Calculated properties

formula, case, theory, average distance from yttrium to the oxygen donor atoms of the ligand [Å], mean bond length ⟨Y–OH⟩ [Å], Y–water bond distance (avg.) [Å], H-bond count with outer waters (solute as donor), number of HOH···solute hydrogen bonds from the outer waters
Y(NO3)(OH)(H2O)5⁺ (aq), "dodecahedral, singlet, ligand bound by 2 O; ligand, in any protonation state: nitrate", B3LYP-D4/C-PCM with 12 explicit outer waters, 2.563, 2.235, 2.402, 9, 5